Simulation summary

1. Ta at the Σ7 (321)[-111] symmetric tilt grain boundary in bcc Mo, area per solute atom of 0.93 nm²: RPBE (remark: only its sign in r2SCAN was checked against measurements) Rice-Wang change in the work of separation per solute atom (negative if embrittling) (solute left where the cleavage finds it) 0.23 eV
2. bare monoclinic WO3(001), ordered monolayer of the sulfonic acid C18H38O3S (R-SO3H → RSO3* + H*, R = octadecyl, H* on a surface anion): rev-vdW-DF2 (remark: this kind of calculation missed its lab check; at one density or more, protons moved, so the layer isn't quite the equation's product) packing density with the lowest energy per molecule (out of 1.84 and 3.69) 3.69 molecules/nm²
3. antipolar orthorhombic (Pbca) ZrO2 co-doped with 6.25 cat.% Al and 6.25 cat.% Ta, zero stress, one Zr28Al2Ta2O64 special quasirandom structure (SQS): HSE06 on r2SCAN+rVV10 geometries (remark: not checked against measurements) highest filled level relative to the polar Pca21 phase's (aligned at the anions) -0.05 eV, lowest empty level relative to the polar Pca21 phase's (aligned at the anions) -0.17 eV
4. HBr* → Br* + H* on hexagonal MoSi2(10-11) (Si-terminated): rev-vdW-DF2 Br-H distance in the transition state (breaking bond) 1.60 Å, magnitude of the transition state's imaginary frequency (rigid slab) 101 cm-1, net Bader charge on the adsorbate in the transition state -0.17 e, zero-point correction to the forward barrier -0.05 eV
5. the reaction SiH3Cl* → SiH3* + Cl* on Si-terminated MnP-type RhSi(011) (axes b < a < c): r2SCAN+rVV10//rev-vdW-DF2 (remark: not checked against measurements) reaction energy (each species adsorbed separately) -1.23 eV
6. CH3CH2CH* → CH3CH2C* + H* on the Si-terminated C54-TiSi2(111) surface: harmonic transition-state theory on optB88-vdW//rev-vdW-DF2 (remark: the same calculation in rev-vdW-DF2 missed its lab check on barriers) log10 of the forward rate constant in s⁻¹ (200 °C) 7.6, log10 of the forward rate constant in s⁻¹ (300 °C) 8.5, log10 of the forward rate constant in s⁻¹ (400 °C) 9.2, log10 of the backward rate constant in s⁻¹ (300 °C, per site at unit coverages) 8.5
7. single-layer PtSe2 stacked on polar single-layer Ga2S3 with the α-In2Se3 structure, 1×1/1×1 stacking, polar layer strained to match, polarization pointing toward PtSe2 on its tetrahedral side: rev-vdW-DF2 (remark: not checked against measurements) interlayer binding energy 17.44 meV/Å², interlayer spacing between the facing atomic planes 2.950 Å, electrostatic potential step (vacuum above minus below) 1.154 V
8. nitrogen diffusion from below toward the Rh(111) surface, areal density 1.8 N atoms/nm², from the strongest binding site no more than 2.15 Å below the surface to the strongest one on it: r2SCAN+rVV10 on rescaled rev-vdW-DF2 geometries (remark: the slab may have a lower magnetic state) overall barrier (without zero-point energy) 0.11 eV
9. reaction AlH3(N(CH3)3)* → AlH3* + N(CH3)3* on Al-terminated θ-CuAl2(001) precovered with 21.9 Cu per nm², slab area 1.46 × 10⁻¹⁴ cm² per cell: RPBE//rev-vdW-DF2 (remark: the layer has a lower arrangement that the search missed; the barrier may be far too high, as the path may not begin at the reactant's lowest pose; the surface itself rearranges; counts from the reactant's rearranged layer; the top may be too high, as its layer is in a higher form than the reactant's; the layer is metastable) energy of the transition state relative to the gas-phase reactant 0.12 eV, energy of the transition state less that on the clean surface, both relative to the gas 0.43 eV
10. boron nitride (BN) [F-43m, cubic], substitutional phosphorus impurity at the boron site, Δμ_i = 0 for all elements, relative to the elemental phases: r2SCAN with HSE06 band edges (remark: an unsure finite-size correction; not checked against measurements) formation energy with Fermi level in mid gap 6.13 eV, most stable charge with Fermi level in mid gap 2 e
11. low-density a-InGaZnO4 (ρ = 5.24 g/cm³), Zn atom (bonded to 4 O at 1.89 to 2.18 Å), pristine, quenched model 3: r2SCAN with semicore states (remark: such values missed their lab check; a learned potential made the glass) quadrupole coupling C_Q of ⁶⁷Zn 29.2 MHz
12. clean Cu(111) single-crystal surface, ordered monolayer of the thiol C11H22S (R-SH → RS* + ½ H2, R = undec-10-enyl), molecular coverage 5.21 nm⁻², 2 per periodic cell: rev-vdW-DF2 (remark: this kind of calculation missed its lab check; without the metal adatoms that real thiolates bind; such tilts were far too large) mean tilt of the tails from the surface normal 32 degrees
13. gas-phase dissociation Ti(NMe2)(OH)⁻ → Ti(OH) + NMe2⁻: ωB97M-V//ωB97X-D3(BJ) (remark: not checked against measurements; a ground state's spin is unsure) dissociation energy at 0 K 3.50 eV
14. BPSG with an atomic ratio B:P:Si = 3:2:14 (modeled as Si28B6P4O75), one H2O molecule, site of lowest insertion energy in one supercell, nearest atom of the unperturbed glass 1.93 Å from its center, tightest contact H–O 1.36 Å: r2SCAN+rVV10 (remark: not checked against measurements; the glass is a bond-switching model) solution energy (from the free gas, negative if bound) -0.69 eV, zero-point correction to the solution energy 0.13 eV
15. O vacancy holding two H in amorphous In-Ga-Zn oxide (In:Ga:Zn = 1:1:4): r2SCAN (remark: a learned potential made the glass; not checked against measurements; the RPA puts such levels lower in energy) standard deviation over sites of the transition level (+2/0) 0.23 eV, standard deviation over sites of the transition level (+2/0, after any downhill hop at each charge) 0.24 eV
16. AlBr adsorbed on the (110) facet of Al3Ta with Al as the terminating layer: detailed balance with unit sticking on rev-vdW-DF2 (remark: this method missed its lab check on binding energies; the surface itself rearranges; some starts fell apart, so it may be short-lived) log10 of the desorption rate constant in s⁻¹ (200 °C) 0.3, log10 of the desorption rate constant in s⁻¹ (300 °C) 3.0, log10 of the desorption rate constant in s⁻¹ (400 °C) 4.9
17. B3Rh7 [P6_3mc, hexagonal]: rev-vdW-DF2 highest phonon frequency, without LO-TO splitting 571 cm-1, zero-point energy 0.045 eV/atom, vibrational entropy at 298 K per mole of formula units 276.5 J/(mol K)
18. gaseous Cd(OH)⁻, singlet, anion of: hydroxocadmium: ωB97X-D3(BJ) Cd-O distance 2.214 Å
19. gas-phase dissociative electron attachment e⁻ + SiH3(OtBu) → SiH2(OtBu) + H⁻: B2GP-PLYP-D3(BJ)//ωB97X-D3(BJ) (remark: not checked against measurements) thermochemical threshold energy at 0 K 3.32 eV
20. amorphous In-Ga-Zn oxide (In:Ga:Zn = 1:1:2), O atom (bonded to 1 Ga and 2 Zn at 1.89 to 1.95 Å), defect-free, quenched sample 4: r2SCAN with semicore states (remark: such values missed their lab check; a learned potential made the glass) quadrupole coupling C_Q of ¹⁷O 4.86 MHz
21. periodic (110) heterostructure of alternating B1-phase MgO and CaO layers, 1 and 1 cation planes in turn, stress-free, space group P4/mmm, pseudocubic axes a ≤ b, single domain at 0 K and fixed strain: PBEsol (remark: not checked against measurements; r2SCAN+rVV10 misses the rise in permittivity seen in real (Be,Mg)O films) mean static permittivity 37.5, static permittivity normal to the layers 34.2, static permittivity along a 34.2, static permittivity along b 34.2, static permittivity along c 44.0
22. gas-phase reaction HfF3Cl → HfF2Cl + F: a collision-limit estimate on PBE0-D3(BJ) (remark: not checked against measurements) log10 of an upper bound on the high-pressure rate constant in s⁻¹ (200 °C) -54.0, log10 of an upper bound on the high-pressure rate constant in s⁻¹ (300 °C) -41.6, log10 of an upper bound on the high-pressure rate constant in s⁻¹ (400 °C) -32.8
23. reaction Al(iPr-amd)* → Al* + iPr-amd* on Co(0001), iPr-amd: N,N'-diisopropylacetamidinate: RPBE//rev-vdW-DF2 (remark: DFT didn't follow the whole path) activation barrier from the adsorbed reactant 2.67 eV
24. amorphous HfO2 with an unpassivated surface, etch step COF2(g) → COF (on 1 Hf and 1 O) + F (on 2 Hf) (COF2 breaking its C-F bond), periodic surface cell, 1.19 nm² in area: HSE06-D3(BJ)//r2SCAN+rVV10 (remark: not checked against measurements; one patch of a glass that a learned potential made) adsorption energy before reaction (negative if bound) -1.00 eV, reaction energy (from the separated reactants to the product) -2.84 eV
25. Al3Li [Pm-3m, cubic], antisite mixing between the sublattices, LRO parameter 0.74, ordered = 1, random = 0: r2SCAN on PBEsol geometries rough share of the projected density of states at the Fermi level (on Li) 14 %, rough share of the projected density of states at the Fermi level (on Al) 86 %
26. an isolated pair of neutral Ca and I atoms, lowest electronic state found, relative to the separate atoms: scalar-relativistic PBE0 (remark: not checked against measurements) interaction energy (0.25 Å apart) 10834.3 eV, interaction energy (0.3 Å apart) 7050.8 eV, interaction energy (0.35 Å apart) 4757.8 eV, interaction energy (0.4 Å apart) 3346.2 eV, interaction energy (0.45 Å apart) 2438.8 eV, interaction energy (0.5 Å apart) 1827.9 eV
27. SiHCl3* → SiHCl2* + Cl* on the Si-terminated NiSi2(111) surface: harmonic transition-state theory on optB88-vdW//rev-vdW-DF2 (remark: the same calculation in rev-vdW-DF2 missed its lab check on barriers) log10 of the forward rate constant in s⁻¹ (200 °C) 7.2, log10 of the forward rate constant in s⁻¹ (300 °C) 8.1, log10 of the forward rate constant in s⁻¹ (400 °C) 8.7, log10 of the backward rate constant in s⁻¹ (300 °C, per site at unit coverages) 0.3, log10 of the reaction probability per collision from the gas (300 °C) -3.8
28. the gas-phase reaction CH3CH(OH)CH2NCH2 → CH2CHCH2NCH2 + H2O: RPBE//PBE0-D3(BJ) (remark: the same calculation in ωB97M-V missed its lab check on main-group barriers) activation enthalpy at 298 K (one step) 236.6 kJ/mol
29. gas-phase dissociative electron attachment e⁻ + BCl(OEt) → B(OEt) + Cl⁻: B2GP-PLYP-D3(BJ)//ωB97X-D3(BJ) (remark: not checked against measurements) thermochemical threshold energy at 0 K -0.33 eV
30. amorphous In-Zn oxide (In:Zn = 1:3), O atom (bonded to 2 In and 2 Zn at 1.90 to 2.22 Å), defect-free, quenched sample 1: r2SCAN (remark: such values missed their lab check; a learned potential made the glass) quadrupole coupling C_Q of ¹⁷O 1.25 MHz, field-gradient asymmetry η 0.81
31. amorphous SiO2 network averaging 1/6 OH group per Si atom (model stoichiometry Si36O75H6), one CH4 molecule, diffusion bottleneck of a single cell, in an Si12O12 ring, centered 2.35 Å from the closest atom of the guest-free glass, closest contact d(H–O) = 2.11 Å: r2SCAN+rVV10 (remark: the glass is a bond-switching model) length of the hop over the barrier 3.6 Å, largest net move of an atom of the glass in the hop over the barrier 0.9 Å, barrier of that single hop from its shallower side (at coarser settings) 0.16 eV, barrier of that single hop from its deeper side (at coarser settings) 1.00 eV
32. gas-phase reaction AuMe3(PMe3) + NH3 → AuMe2(NH2)(PMe3) + CH4: transition-state theory on ωB97M(2)//PBE0-D3(BJ) (remark: not checked against measurements; the barrier from the reactants' complex may be much higher) log10 of the rate per molecule in s⁻¹ under 100 Pa of the co-reactant (200 °C) -16.8, log10 of the rate per molecule in s⁻¹ under 100 Pa of the co-reactant (300 °C) -13.3, log10 of the rate per molecule in s⁻¹ under 100 Pa of the co-reactant (400 °C) -10.9